First-principles data

| formula | method | remark | log10 k at 100 °C (high-pressure limit, k in cm³ molecule⁻¹ s⁻¹) | log10 k at 200 °C (high-pressure limit, k in cm³ molecule⁻¹ s⁻¹) | log10 k at 300 °C (high-pressure limit, k in cm³ molecule⁻¹ s⁻¹) | log10 k at 400 °C (high-pressure limit, k in cm³ molecule⁻¹ s⁻¹) |
|---|---|---|---|---|---|---|
| formation of IrH2Cl(CO)2 from IrCl(CO)2 and H2 by gas-phase oxidative addition | transition-state theory with Eckart tunneling on CCSD(T)//ωB97X-D3(BJ) | the same calculation in ωB97M-V missed its lab check on rates; overstated, as the saddle lies below the reactants; may be far slower at low pressure; its basis overbinds saddles with such heavy atoms, so the barrier is probably too low | -9.4 | -9.8 | -10.1 | -10.3 |